First-principles data

r2SCAN+SOC run on BaAuGaSn2 in I4mm, no. 107 finished: ΔH_f = -0.60 eV atom⁻¹
DFT (PBEsol) run on Pt2AuZn in Pmm2 finished: Poisson's ratio from the Hill-averaged bulk and shear moduli = 0.399, isotropic aggregate V_P = 3.869 km s⁻¹, S-wave velocity of the polycrystalline material = 1.588 km s⁻¹, Debye characteristic temperature from elastic data = 216.3 K
PET-OMat-S (machine-learned potential) run on InSbS4 in I-4, no. 82 (remark: without LO-TO splitting) finished: top zone-centre optical mode = 359 cm^-1
DFT (r2SCAN) run on Sr2ZnAsBi in P2_1/m, no. 11 finished: ρ_calc = 5.415 g/cm3, avg. NN distance r_NN = 2.703 angstrom, unit cell dimension a = 7.740 angstrom, lattice parameter b = 4.543 angstrom, unit-cell parameter c = 9.555 angstrom, conventional-cell β = 106.8 degrees